First-principles data

Calculations on CuAl3 (P4/mmm) with PBE (remark: without LO-TO splitting) yield a highest phonon wavenumber at q = 0 (without LO–TO splitting) of 283 1/cm.